ordered Mg0.4Hg0.6Te [I-4m2] / TASK / mean electron effective mass: 0.11 m_e
CdHg2S2Se [C2] / rev-vdW-DF2 / mean electron effective mass: 0.66 m_e
hexagonal LiO [P63/mmc] / r2SCAN / mean electron effective mass: 0.93 m_e
Li2MgCdSb2 [P-4m2], on the lattice of Li2MgCdBi2 / r2SCAN / mean electron effective mass: 0.11 m_e
Ba2PbWO6 [C2/m] / HSE06 (remark: doubtful) / mean electron effective mass: 0.58 m_e
NaHgSe [C2/m], +2% uniaxial strain along [001] / HSE06 (remark: doubtful) / mean electron effective mass: 0.35 m_e
Zr2SnSiO8 [Imm2], on the lattice of Ge2SnSiO8 / PBEsol / mean electron effective mass: 1.28 m_e
Al6Se5S [P3m1], -3% biaxial strain in the (0001) plane / PBEsol+D3 / mean electron effective mass: 0.55 m_e
Cs2AuAs [Cmcm] / TASK / mean electron effective mass: 0.43 m_e
CaC4O4 [I41/amd], -0.8% uniaxial strain along [100] / r2SCAN / mean electron effective mass: 2.05 m_e
In2Ge2O7 [Fd-3m], +0.75% biaxial strain in the (111) plane / r2SCAN / mean electron effective mass: 0.22 m_e
Mg5HgS4Se2 [P3m1], -3% biaxial strain in the (11-20) plane / LAK / mean electron effective mass: 0.28 m_e
C5H5BO4 [P21/c] / r2SCAN+D3(BJ) (remark: doubtful) / mean electron effective mass: 5.88 m_e
PtS [P42/mmc], +1.5% biaxial strain in the (001) plane / rSCAN / mean electron effective mass: 1.03 m_e
SnGeS4 [P-42c], on the lattice of SnGeSe4 / PBEsol / mean electron effective mass: 0.27 m_e
Li4HF3 [Pm-3m], -0.75% uniaxial strain along [111] / rSCAN / mean electron effective mass: 1.23 m_e
In2Al2BP5 [Cm] / PBEsol / mean electron effective mass: 0.43 m_e
ZnS [P3m1], +2% biaxial strain in the (10-10) plane, other dimensions held / PBEsol / mean electron effective mass: 0.16 m_e; vs measured: unstrained ZnS (phase not stated): electron mass 0.28 m_e (300 K)
C16H16N2Se4 [P-1] / r2SCAN+D3(BJ)+SOC (remark: doubtful) / mean electron effective mass: 2.43 m_e
ScHI2 [R3m], +1.5% shear strain between [1-100] and [0001] / r2SCAN+D3(BJ) (remark: doubtful: the result may have an error that comes from the set-up or the analysis) / mean electron effective mass: 1.06 m_e
Cs2HgSe2 [C2/m], +1.2% biaxial strain in the (001) plane / PBEsol / mean electron effective mass: 0.37 m_e
SrPtO3 [P6322] / LDA (remark: doubtful) / mean electron effective mass: 1.77 m_e
Gd2WO6 [I-42m] / r2SCAN / mean electron effective mass: 2.38 m_e
CF5NS2 [P-1], +1% biaxial strain in the (100) plane / rev-vdW-DF2 (remark: doubtful) / mean electron effective mass: 2.78 m_e
BaSr2Ti3O9 [P-3m1], +2.4% biaxial strain in the (0001) plane, other dimensions held / r2SCAN / mean electron effective mass: 0.65 m_e
MgAg2ZrSe4 [I-4], on the lattice of MgAg2TiSe4 / HSE06 / mean electron effective mass: 0.68 m_e
SrCaMgPAs [Cmc21], +3.6% biaxial strain in the (100) plane, other dimensions held / GLLB-SC (remark: doubtful) / mean electron effective mass: 0.22 m_e
MgCu2SiSSe3 [P1], P1 order with 50% unlike pairs / r2SCAN / mean electron effective mass: 0.18 m_e
AgAl3As2Se2 [P-4m2] / r2SCAN / mean electron effective mass: 0.16 m_e
MgZnO2 [Cm], +1.6% biaxial strain in the (001) plane, other dimensions held / PBEsol+D3 / mean electron effective mass: 0.25 m_e
Ag2HgSnS2Te2 [Fmm2] / TASK (remark: doubtful: the gap is so narrow that the bands may be inverted) / mean electron effective mass: 0.08 m_e
CsAlS2 [C2/c], -2.25% uniaxial strain along [010], other dimensions held / HSE06 / mean electron effective mass: 0.33 m_e